1. cubic GaN(110)/orthorhombic GeSe(100): r2SCAN+rVV10 interfacial work of separation 1.01 J/m^2, shortest interatomic distance across the interface 2.07 Å, interface dipole potential step ΔV 0.12 eV
2. rhombohedral LaAlO3(11-20)/pyrochlore Gd2Sn2O7(110): r2SCAN+rVV10 interfacial work of separation 1.06 J/m^2, shortest interatomic distance across the interface 1.92 Å, interface dipole potential step ΔV 1.55 eV